## Sn<sub>2</sub>GeSiP<sub>4</sub> [I-4]
LAK results
density of states within about 0.2 eV of the Fermi level: 0.121 states/eV per atom

## Ti<sub>4</sub>VN<sub>4</sub> [I4/m]
BEEF-vdW results
density of states within about 0.2 eV of the Fermi level: 0.491 states/eV per atom

## RuCuAl<sub>2</sub> [P4/mmm]
LDA results
density of states within about 0.2 eV of the Fermi level: 0.297 states/eV per atom
mean Fermi velocity: 6.556 10⁵ m/s

## NbCuAl [Imma], in the ZrCuAl lattice
LDA results
density of states within about 0.2 eV of the Fermi level: 0.616 states/eV per atom